Formula	Symmetry	Method	Result
Hf3ZrCN3	P4/mmm	GGA-PBEsol	min. optical phonon freq. at Γ (imag. as negative) 108.7 1/cm; phonon resistivity ρ_ph perpendicular to c at T = 300 K 13.63 micro-ohm cm; c-axis resistivity due to electron-phonon scattering at 300 K 18.16 micro-ohm cm; EPC constant λ 0.625; conduction-electron mean free path at 300 K 6.273 nm
Sr2PdAgN	P4/mmm	HSE06 hybrid DFT	min. optical phonon freq. at Γ (imag. as negative) 35.22 1/cm